{"compound": "Ti3Te4(110) surface", "space_group": "C2/m", "system": "3.6-Å-thick slab", "method": "HSE06", "remark": "doubtful", "EA [eV]": 4.1}
{"compound": "Rb2PtAs2", "space_group": "Cmcm", "system": "(100) surface, 6.6 Å film", "method": "HISS", "EA [eV]": 1.0}
{"compound": "Li2PbGeSe4(100) surface", "space_group": "I-42m", "system": "6.8-Å-thick slab", "method": "HSE06", "EA [eV]": 4.1}
{"compound": "ordered MgSe0.5Te0.5(110) surface", "space_group": "P4/mmm", "system": "17.1-Å-thick slab", "method": "LDA", "EA [eV]": 4.5}
{"compound": "MgBeSn2As4(100) surface", "space_group": "I-4", "system": "5.8-Å-thick slab", "method": "r2SCAN+D3(BJ)", "EA [eV]": 4.3}
{"compound": "HgSnS(11-20) surface", "space_group": "P3m1", "system": "9.9-Å-thick slab", "method": "LDA", "EA [eV]": 4.0}
{"compound": "KZnP", "system": "(11-20) film, about 10 Å thick (on the ordered crystal's own axes), with Cs for the outermost K", "method": "r²SCAN", "EA [eV]": 1.6}
{"compound": "lanthanum vanadate(001) surface", "space_group": "I41/a", "system": "14.8-Å-thick slab", "method": "r²SCAN", "EA [eV]": 3.7}
{"compound": "Ga4GeSb2Te(100) surface", "space_group": "I-42m", "system": "15.1-Å-thick slab", "method": "HISS", "EA [eV]": 3.8}
{"compound": "VPt2S3Se3", "space_group": "Cm", "system": "two-dimensional (2D) nanosheet, number of layers: 2", "method": "HSE06+D3(BJ)", "remark": "doubtful: this k-mesh is coarse for a metal", "EA [eV]": 4.7}
{"compound": "La2SbTe3(100) surface", "space_group": "P4/nmm", "system": "8.8-Å-thick slab", "method": "GGA-PBEsol", "EA [eV]": 4.3}
{"compound": "ordered W0.6Mo0.4SSe", "space_group": "Cm", "system": "two-dimensional (2D) nanosheet, 1-layer-thick film", "method": "HISS", "remark": "doubtful", "EA [eV]": 3.8}
{"compound": "AgCd2AlO4(100) surface", "space_group": "I-42m", "system": "5.1-Å-thick slab", "method": "r²SCAN", "EA [eV]": 5.2}
{"compound": "MgIn2Po4", "space_group": "I-42m", "system": "(101) surface, 11.4 Å film", "method": "GGA-PBEsol", "EA [eV]": 4.2}
{"compound": "ordered ZnSe0.5Te0.5(010) surface", "space_group": "Cm", "system": "4.1-Å-thick slab", "method": "LDA", "EA [eV]": 3.2}
{"compound": "Li2SrSe2(11-20) surface", "space_group": "P-3m1", "system": "8.6-Å-thick slab", "method": "HSE12s", "EA [eV]": 1.9}
{"compound": "K2NaI3(100) surface", "space_group": "Immm", "system": "4.8-Å-thick slab", "method": "GGA-PBEsol", "EA [eV]": 1.9}
{"compound": "SrTiN2(100) surface", "space_group": "P4/nmm", "system": "17.3-Å-thick slab", "method": "LDA", "EA [eV]": 2.7}
{"compound": "SbSe2", "space_group": "C2/m", "system": "two-dimensional (2D) nanosheet, 1-layer-thick film", "method": "LDA+SOC", "EA [eV]": 4.3}
{"compound": "AlB3N2P2", "space_group": "Cm", "system": "sheet, 1 layer", "method": "LDA", "remark": "doubtful", "EA [eV]": 3.9}
{"compound": "BaCuAs(110) surface", "space_group": "I41md", "system": "9.4-Å-thick slab", "method": "rev-vdW-DF2", "EA [eV]": 3.1}
{"compound": "ordered Hg0.5Zn0.5S", "system": "(100) surface slab, thickness: approx. 10 Å, indexing: ordered cell, substitution: Se for outermost S", "method": "HISS+SOC", "EA [eV]": 4.0}
{"compound": "Ba2TiSe4(100) surface", "space_group": "I4/mmm", "system": "9.8-Å-thick slab", "method": "GGA-PBEsol", "EA [eV]": 4.1}
{"compound": "calcium hydride iodide", "system": "strontium replacing calcium in a sheet, 25% Sr-doped", "method": "GGA-PBEsol", "EA [eV]": 2.7}
{"compound": "CrPS3Te", "system": "sheet", "method": "LDA", "EA [eV]": 5.5}
{"compound": "Ge2Si10H3", "system": "sheet", "method": "r²SCAN", "EA [eV]": 3.7}
{"compound": "Sn3GeSi2(010) surface", "space_group": "Cm", "system": "6.4 Å thick hydrogen-passivated film", "method": "HISS", "remark": "doubtful: this k-mesh is coarse for a metal", "EA [eV]": 3.0}
{"compound": "InGa3PAs3", "space_group": "R3m", "system": "(11-20) surface, 4.0 Å film", "method": "HSE06", "EA [eV]": 3.4}
{"compound": "Pb3SSeTe(110) surface", "space_group": "C2/m", "system": "12.4-Å-thick slab", "method": "optB86b-vdW", "EA [eV]": 3.8}
{"compound": "AgAlSe2", "space_group": "P42/m", "system": "(101) surface, 17.2 Å film", "method": "HSE06", "EA [eV]": 3.1}
{"compound": "ordered Cd0.8Hg0.2S(100) surface", "space_group": "Imm2", "system": "8.3-Å-thick slab", "method": "LDA", "EA [eV]": 4.8}
{"compound": "TlCdSb", "space_group": "Pnma", "system": "(010) surface, 4.9 Å film", "method": "rMS-RPBEl", "EA [eV]": 3.3}